Q: What does rev-vdW-DF2//r2SCAN+rVV10 give for the reaction HF(g) → HF(surface, split or whole) on hexagonal La2O3(0001) + 3.3 HF/nm² (adsorbed on the bare surface) (1.20 nm² supercell) (remark: not checked against measurements; a rebuilt layer, which a real surface needn't reach)?
A: The mean reaction energy (from zero up to this coverage) is -2.15 eV and the mean reaction energy (from 1.7 per nm² up to this coverage) is -2.65 eV.